Computed values

Cs2TiOF4 (P4mm) by DFT (r2SCAN) -> density ρ 3.87 g/cc, decomposition energy (negative if stable) -18 meV atom⁻¹, cohesive energy of the solid 4.92 eV per atom
RuNbB₃ (Cmcm) by DFT (r2SCAN) -> density ρ 7.99 g/cc, decomposition energy (negative if stable) -4 meV atom⁻¹, cohesive energy of the solid 6.86 eV per atom, DOS at the Fermi level 0.41 per eV per atom